| Crystal | Functional | Shortest Nb-Cl distance (centre to ligand) [Å] | Longest Nb-Cl distance (centre to ligand) [Å] | Nb-S distance (centre to ligand) [Å] | Intrinsic atomic orbital charge on the central Nb [e] | Bader charge on the central Nb [e] |
|---|---|---|---|---|---|---|
| gaseous NbCl5(SMe2) | PBE0-D3(BJ) | 2.263 | 2.338 | 2.752 | 1.24 | 2.44 |